DFT results

When Sb_Se point defect in suspended monolayer 1T-ZrSe2 is calculated with HSE06 (remark: such sites, shapes and spins missed their lab check), the M_tot (spin only, q = +2) is 1 μ_B, the shortest Sb–Se bond length, charge state +2 is 2.67 Å, the Bader partial charge on the Sb atom, cell charge +2 is 0.06 e, the M_tot (spin only, q = +1) is 0.0 μ_B, the shortest Sb–Se bond length, charge state +1 is 2.71 Å and the Bader partial charge on the Sb atom, cell charge +1 is -0.27 e.
When Os incorporated on the Ga sublattice (OsGa) in cubic gallium monophosphide (net magnetization 0 μB (q = +1), 1 μB (q = 0)) is calculated with HISS (remark: this method missed its lab check), the (1+/0) charge transition level above the VBM is 1.08 eV and the (1+/0) charge transition level below the CBM is 1.46 eV.
When O_i migration in vanadium aluminium carbide (No. 194) (3D migration, highest saddle point, O with 6 V neighbours, host C atoms relaxed off-site) is calculated with r²SCAN (remark: rough, from a coarse k-mesh), the Ω_rel is 8.0 Å^3.
We ran HSE06 on the complex formed by S incorporated on the O sublattice and Zn incorporated on the Ga sublattice (SO–ZnGa) in beta-gallium sesquioxide (No. 12) (most favourable atomic arrangement for each defect charge) (remark: its two charges lie on unlike sites or axes; not checked against measurements) and found that its (+1/-1) charge transition level above the VBM at -1.5% hydrostatic volume change is 1.991 eV, its (+1/-1) charge transition level above the VBM at +1.5% hydrostatic volume change is 1.981 eV, its thermodynamic transition level ε(+1/-1) relative to the valence band maximum under -2% biaxial strain in the (001) plane is 2.012 eV, its thermodynamic transition level ε(+1/-1) relative to the valence band maximum under +2% biaxial strain in the (001) plane is 1.860 eV, its thermodynamic transition level ε(+1/-1) relative to the valence band maximum, uniaxial stress along [100] giving -1% strain is 2.001 eV and its thermodynamic transition level ε(+1/-1) relative to the valence band maximum, uniaxial stress along [100] giving +1% strain is 1.966 eV.